LAK on r2SCAN geometries gives GaAlAs2 (space group P-4m2) in which O replaces 1.56% of the As atoms (3.4×10²⁰ cm⁻³) (ordered alloy, periodic array of neutral dopants, at the undoped r2SCAN lattice, site symmetry mm2, no spin-orbit coupling) (remark: not checked against measurements; another form is close in energy, and other methods may prefer it) a calculated center of gravity of the minority-spin in-gap impurity band relative to the valence-band maximum of 1.63 eV, a calculated onset of the impurity band in the gap (minority spin, VBM set to zero) of 1.31 eV, a calculated minority-spin in-gap impurity band maximum above the valence band edge of 1.77 eV, an in-gap impurity band (IB) occupancy for minority spin of 0.0 %, a degree of localisation on O of the minority-spin impurity band in the gap of 7 % and a degree of localisation of the minority-spin in-gap impurity band on the atoms neighbouring O of 42 %.
TASK on r2SCAN geometries predicts that Pb-substituted InP (F-43m, 3.12% Pb occupancy on the In site, 6.1×10²⁰ cm⁻³) (ordered neutral dopants, r2SCAN+rVV10 lattice parameters of the pristine host, spin-orbit coupling neglected) (remark: not checked against measurements) has a calculated center of gravity of the minority-spin in-gap impurity band relative to the valence-band maximum of 1.58 eV, a calculated onset of the impurity band in the gap (minority spin, VBM set to zero) of 1.24 eV, a calculated minority-spin in-gap impurity band maximum above the valence band edge of 1.65 eV, an in-gap impurity band (IB) occupancy for minority spin of 1 %, a degree of localisation on Pb of the minority-spin impurity band in the gap of 28 % and a degree of localisation of the minority-spin in-gap impurity band on the atoms neighbouring Pb of 49 %.
TASK on r2SCAN geometries gives crystalline InGaZnO4 (R3m) at a substitutional Te doping level of 1.4×10²¹/cm³ (Ga-site fraction 11.1%) (layered Ga/Zn ordering, periodically repeated neutral impurities of Cs symmetry, r2SCAN lattice of the pure host crystal, spin-orbit coupling not included) (remark: not checked against measurements; another form is close in energy, and other methods may prefer it) a calculated center of gravity of the minority-spin in-gap impurity band relative to the valence-band maximum of 0.56 eV, a calculated onset of the impurity band in the gap (minority spin, VBM set to zero) of 0.33 eV, a calculated minority-spin in-gap impurity band maximum above the valence band edge of 0.61 eV, an in-gap impurity band (IB) occupancy for minority spin of 100 %, a degree of localisation on Te of the minority-spin impurity band in the gap of 24 % and a degree of localisation of the minority-spin in-gap impurity band on the atoms neighbouring Te of 55 %.
r²SCAN predicts that AlSb (F-43m) with O on 6.25% of the Sb sites (1.1×10²¹ cm⁻³) (periodic array of neutral dopants, at the undoped r2SCAN+rVV10 lattice, site symmetry 3m, no spin-orbit coupling) (remark: not checked against measurements) has a calculated center of gravity of the minority-spin in-gap impurity band relative to the valence-band maximum of 1.01 eV, a calculated onset of the impurity band in the gap (minority spin, VBM set to zero) of 0.45 eV, a calculated minority-spin in-gap impurity band maximum above the valence band edge of 1.19 eV, an in-gap impurity band (IB) occupancy for minority spin of 0.0 %, a degree of localisation on O of the minority-spin impurity band in the gap of 8 % and a degree of localisation of the minority-spin in-gap impurity band on the atoms neighbouring O of 25 %.
LAK on r2SCAN geometries gives Ca-doped GaN (P63mc, 6.25% of Ga sites substituted, 2.7×10²¹ cm⁻³) (neutral dopants in a periodic supercell, undoped r2SCAN lattice parameters, without SOC) (remark: not checked against measurements; the valence band edge is ill-defined) a calculated center of gravity of the minority-spin in-gap impurity band relative to the valence-band maximum of 0.30 eV, a calculated onset of the impurity band in the gap (minority spin, VBM set to zero) of 0.06 eV, a calculated minority-spin in-gap impurity band maximum above the valence band edge of 0.47 eV, an in-gap impurity band (IB) occupancy for minority spin of 50 %, a degree of localisation on Ca of the minority-spin impurity band in the gap of 10 % and a degree of localisation of the minority-spin in-gap impurity band on the atoms neighbouring Ca of 70 %.
LAK on r2SCAN geometries gives BAs:O (F-43m, [O] = 1.1×10²¹ cm⁻³, 3.12% of the As sublattice) (periodic doping, neutral dopants in a C2v configuration, cell held at the pristine r2SCAN size and shape, no spin-orbit interaction) (remark: not checked against measurements; another form is close in energy, and other methods may prefer it) a calculated center of gravity of the minority-spin in-gap impurity band relative to the valence-band maximum of 1.56 eV, a calculated onset of the impurity band in the gap (minority spin, VBM set to zero) of 1.23 eV, a calculated minority-spin in-gap impurity band maximum above the valence band edge of 1.72 eV, an in-gap impurity band (IB) occupancy for minority spin of 0.0 %, a degree of localisation on O of the minority-spin impurity band in the gap of 5 % and a degree of localisation of the minority-spin in-gap impurity band on the atoms neighbouring O of 41 %.
TASK on r2SCAN geometries predicts that Fd-3m diamond doped to a level of 1.4×10²¹/cm³ by replacing 0.781% of its C with Ga (neutral dopants in a periodic supercell, undoped r2SCAN lattice parameters, without SOC) (remark: not checked against measurements; its carriers are neither clearly free nor bound; the valence band edge is ill-defined) has a calculated center of gravity of the minority-spin in-gap impurity band relative to the valence-band maximum of 0.21 eV, a calculated onset of the impurity band in the gap (minority spin, VBM set to zero) of -0.01 eV, a calculated minority-spin in-gap impurity band maximum above the valence band edge of 0.53 eV, an in-gap impurity band (IB) occupancy for minority spin of 71 %, a degree of localisation on Ga of the minority-spin impurity band in the gap of 19 % and a degree of localisation of the minority-spin in-gap impurity band on the atoms neighbouring Ga of 27 %.